{"formula": "Nb2Fe3Co", "sg": "P6_3/mmc, #194", "case": "(11-20) surface plane", "xc": "r²SCAN", "surface formation energy [J m⁻²]": 2.70}